formula; symmetry; case; method; remark; result
amorphous In-Ga-Zn oxide (In:Ga:Zn = 2:1:3); -; "O atom (neighbours Zn at 1.83 Å (which has 3 O), Zn at 1.96 Å (4 O), Zn at 2.02 Å (4 O), In at 2.40 Å (6 O); 2.82 Å from the defect) at an O vacancy (charge +2; the missing O was bonded to 1 Ga and 3 Zn; nearest metals Zn at 2.2 Å, Ga at 2.2 Å, Zn at 2.2 Å, Zn at 2.6 Å and Ga at 3.2 Å), 1 eV broadening, energy scale calibrated to ZnO's measured peak"; r2SCAN with a full core hole; "such values missed their lab check; a learned potential made the glass; includes a lasting rearrangement of the glass"; "oxygen K-edge XAS onset (0.25 Mb cross-section threshold) 531.70 eV; center of gravity of the O K-edge absorption from 528 to 548 eV 538.55 eV; oxygen K-edge absorption peak energy (1st of 5 peaks) 533.1 eV; photon energy of O K-edge absorption peak 2 of 5 535.6 eV; E_peak (O K-edge absorption, peak 3 of 5) 541.2 eV; E_peak (O K-edge XAS, peak 4 of 5) 543.7 eV"
niobium; Im-3m; freestanding 1.82 nm (111) film, 19-atomic-layer-thick film; PBEsol on rescaled r2SCAN geometries; this method missed its lab check on elements' work functions; work function 3.91 eV
gallium arsenide; -; Na at the Ga position, charge state -2; r2SCAN + T-matrix; "not checked against measurements; the defect's scattering is probably a little low; a charged defect's resonance can depend on the cell's size"; lowest resonant phonon-scattering frequency, sharp or broad, from the scattering phase shifts 1.5 THz
half-cell reaction [Cr(NH3)(H2O)5]³⁺(aq) + e⁻ ⇌ [Cr(NH3)(H2O)5]²⁺(aq); -; -; ωB97M-V/SMD//B3LYP-D4 with 12 explicit outer waters; the method's mean absolute error on like measurements is 0.19 V; standard reduction potential vs. SHE -0.49 V
tantalum nitride; P-6m2; Ir at the N position; optB86b-vdW on r2SCAN geometries; not checked against measurements; E_sol(Ir) vs. bulk Ir and N2 10.26 eV
tetragonal rutile tin dioxide; -; Zn at the Sn position adjacent to Zn at the Sn position, charge -3, spin 1/2, about Cs symmetry, nucleus: Sn with 6 O at 2.00 to 2.08 Å, 4.66 Å from the atom with the most spin; hybrid DFT (HSE06); -; "net spin within the atom's Voronoi cell -0.001 electrons; spin-up minus spin-down s occupation in the atom's PAW sphere -0.001 electrons"
a-In-Ga-O (cation ratio In:Ga = 1:1); -; "O atom (bonded to 1 In and 3 Ga; 2.87 Å from the defect) at an O vacancy with one H 2.4 Å away (charge -1; as H on metal; the missing O was bonded to 1 In and 2 Ga; the metals nearest to the vacant site are Ga at 1.3 Å, In at 1.9 Å, Ga at 2.2 Å, Ga at 3.6 Å and In at 3.6 Å)"; DFT (r2SCAN); "not checked against measurements; a learned potential made the glass; metals trap two of the electrons, and in HSE06 such forms are almost never as stable as charge +1; without the cell's charged background, about 0.2 eV higher per unit of positive charge; with the core hole its sign may differ"; "initial-state O 1s core-level binding energy shift relative to the O average in the defect-free film 0.33 eV; initial-state ΔBE(O 1s) vs. the same atom without the defect -0.53 eV"
amorphous In-Zn oxide (In:Zn = 1:1); -; "O atom (bonded to 3 In and 1 Zn; 3.69 Å from the defect) at interstitial H (charge -1; as a hydroxyl; nearest metals Zn at 2.5 Å, In at 2.6 Å, In at 2.8 Å, Zn at 2.8 Å and In at 3.5 Å)"; DFT (r2SCAN); "such values missed their lab check; a learned potential made the glass; it may ionize in a larger cell; metals trap two of the electrons, and in HSE06 such forms are almost never as stable as charge +1; includes a lasting rearrangement of the glass"; "nuclear quadrupole coupling constant C_Q of ¹⁷O 2.90 MHz; asymmetry parameter η of the electric field gradient tensor 0.89"
overlayer of Al2O3 on (001)-oriented InP terminated by indium atoms; -; "In atom (bonded to 1 O at 2.07 Å and 2 P at 2.46 to 2.55 Å; 0.0 Å from the defect's centre; 0.9 Å into the InP from the interface) at an In dangling bond (backed by two P and one O) (charge +1; 0.9 Å into the InP from the interface) in a stack"; PBEsol ΔSCF on HSE06 geometries; "atoms' shifts narrowly missed their lab check; one small model of the interface; includes a wider rearrangement of the stack"; "EB(In 3d, with defect) − EB(In 3d, same atom without defect) 0.79 eV; contribution of initial-state effects to the indium 3d XPS shift compared with the same atom without the defect 0.99 eV; screening part of the defect-induced In 3d core-level shift (same atom, with vs. without the defect) -0.20 eV"
4H-SiC(0001), with one OH on each top Si atom; -; "C atom (bonded to 3 H and C; one of 2 alike) of intact adsorbed AlMe2(OiPr), coverage 1.02 per nm²"; PBEsol ΔSCF on r2SCAN+rVV10 geometries; "its lab check passed, but had no case like this; an idealized termination"; "C 1s BE (vs. E_vac of the adsorbate-free surface, one-point calibration to experiment) 289.46 eV; ΔBE(C 1s) vs. the substrate peak 1.59 eV"
a-HfSiO4; -; reaction Si-O + CH3OH → Si-OCH3 + H-O of one molecule with one Si-O bond, one representative 1.63 Å Si–O bond in a 137° Si–O–Hf linkage, with 4 O ligands on the attacked Si and 1 Si and 1 Hf on the leaving O; rev-vdW-DF2 on r2SCAN+rVV10 geometries; "barely checked against measurements; a learned potential made the glass; other bonds change too; probably about 0.2 eV too low, to judge by coupled cluster on molecules; the search is unsure in glasses with a metal; the highest of 2 saddles; includes the molecule's move from another atom, where it may react more easily; the attacked bond doesn't fully break; a higher saddle may lie on the way"; activation barrier ΔE‡ referenced to the molecule's most stable precursor state at the bond 1.88 eV
HZO; Pc; La at the Hf position adjacent to N at the O position, polar orthorhombic phase, Hf and Zr in alternate (001) planes, charge +1, spin 1/2, on the O site with 2 Hf and 2 Zr at a mean 2.19 Å, about C1 symmetry, nucleus: Hf with 6 O at 1.97 to 2.27 Å and 1 N at 2.15 Å, 2.15 Å from the atom with the most spin; PBEsol on HSE06 geometries; this charge is never the stable one; net spin within the atom's Voronoi cell -0.004 electrons
niobium carbide; Fm-3m; vacancy-mediated In diffusion, occupying the C lattice site, associated with a missing C atom; RPBE on r2SCAN geometries; "not checked against measurements; the ideal crystal is unstable in this method; activation energies built on it missed their lab check"; "migration barrier in all three dimensions 2.58 eV; maximum saddle-point energy of the dopant-moving jumps, with the lowest dopant–vacancy pair as zero 2.27 eV"
O-covered Pt(111) (0.25 ML, fcc sites, 2×2); -; "surface O atom (bonded to H and Pt; 0.9 Å above the adsorbate-free surface's top heavy atom) beside the adsorbed product of the step Ru(dmbd)(CO)3 → C9H9O3Ru* + H* (Ru(dmbd)(CO)3 dissociates at a C-H bond of one of the diene's methyls; dmbd = 2,3-dimethylbutadiene), coverage = 0.94/nm2"; r2SCAN+rVV10; "the program warned about the relaxation's electronic state; the product may have lower forms"; "O-H bond distance 0.97 Å; O-Pt bond distance 1.99 Å"
Cl-terminated Ge(110); -; neutral N atom on Ge's site, 1.36 nm² supercell; HSE06-D3(BJ)//r2SCAN+rVV10; "r2SCAN+rVV10 missed its lab check; includes the strain of a crowded layer"; "segregation energy, 6th atomic layer → 3rd atomic layer (negative = favourable) -0.27 eV; segregation energy from the sixth to the fourth atomic layer, negative if favourable -0.11 eV; segregation energy, sixth atomic layer to topmost atomic layer, Cl on the receiving site released to the gas as ½ Cl2 (negative if segregation is favoured) -1.08 eV"
conversion of adsorbed CH3OH to adsorbed CH3O plus adsorbed hydrogen on Ir(111) covered beforehand by 1.9 hfac per nm²; -; 1.61 nm² cell, hfac: hexafluoroacetylacetonate; r2SCAN+rVV10//rev-vdW-DF2; "the same calculation in rev-vdW-DF2 missed its lab check on clean surfaces' barriers; the barrier may be too high, as the path starts above the reactants' lowest state"; "activation energy (Ea) relative to the adsorbed reactant state 1.11 eV; reverse reaction barrier with respect to separately adsorbed products 0.71 eV"
a-In-Ga-O (cation ratio In:Ga = 2:1); -; "H atom (of a hydroxyl; nearest O at 0.971 and 2.48 Å; its O has Ga at 2.04 Å (which has 6 O), In at 2.32 Å (5 O), In at 2.39 Å (6 O)) at interstitial H (charge +1; as a hydroxyl; nearest metals Ga at 2.4 Å, In at 2.6 Å, Ga at 2.9 Å, In at 2.9 Å and In at 3.1 Å)"; LAK on r2SCAN geometries; "such values missed their lab check, which had only other elements; a learned potential made the glass"; "NQCC C_Q for ²H 0.286 MHz; asymmetry parameter η of the electric field gradient tensor 0.04"
gas-phase dissociation Nb(O)HEt2⁻ (rearranged) → NbHEt2 + O⁻; -; -; ωB97M-V//ωB97X-D3(BJ); "not checked against measurements; unsure, as CCSD(T) disagrees"; ΔE of dissociation at 0 K 7.00 eV
Mg at the Σ9 (114)[1-10] symmetric tilt grain boundary in fcc Rh; -; substituting for Rh, 3.26 solute atoms per nm²; PBEsol + Landauer transport; "the same calculation in r2SCAN missed its lab check on pure metals' clean boundaries; may not be converged"; "added area-specific resistance vs. the undoped boundary 0.198 fΩ m²; ASR (area-specific resistance) 0.616 fΩ m²; average electron reflection coefficient 59.2 %; Landauer conductance per unit cross-sectional area 0.9608 ×10¹⁵ S/m²"
AlN(0001), with three F for every four top Al atoms, after replacing 4.0 N per nm² by 3 F each; -; 1.00 nm² supercell; r2SCAN+rVV10; "a rebuilt layer, which a real surface needn't reach; from a provisional projection; the polar slab has an unscreened field"; "ICOHP before modification, averaged over the intact back bonds to the F and N neighbors of surface Al that goes on to bind 1 added F -5.60 eV; average ICOHP per intact back bond to F or N on the modified surface, for surface Al coordinated by 1 added F -5.78 eV"
InAl7N8; Cm; Ce at the Al position, alloy with ordered site occupancy, 2a crystallographic site with 4 adjacent nitrogen atoms, 1.91 Å away on average; DFT (r2SCAN); -; "number of singly occupied orbitals in the +1 charge state 0.0; number of singly occupied orbitals in the 0 charge state 1; Ce local moment for q = 0 (PAW sphere) 0.94 μB"
an O dangling bond (backed by three Hf) with F in place of the O near the interface of amorphous HfO2 on monolayer MoS2; -; 1.5 Å into the amorphous HfO2 from interface 2; HISS; "one site in one model; shallow levels aren't counted"; stable net charge for a Fermi energy anywhere between the band edges of the MoS2 monolayer 0.00 e
bare tetragonal SrTiO3(001), SrO-ended; -; ordered monolayer of the thiol C12H26S (R-SH → RS* + H*, R = dodecyl, H* on a surface anion), grafting density 3.3 molecules/nm², 1 per simulation cell; optB88-vdW on rev-vdW-DF2 geometries; "this kind of calculation missed its lab check; such changes were mostly too negative"; coating-induced vacuum level shift without band bending 2.44 eV
SiBr3 adsorbed on Sc/Si-terminated ScSi(010) (axes c < a < b); -; -; optB88-vdW//rev-vdW-DF2; the same calculation in rev-vdW-DF2 missed its lab check; formation energy referenced to gas-phase HBr, SiH4 and H2 -5.15 eV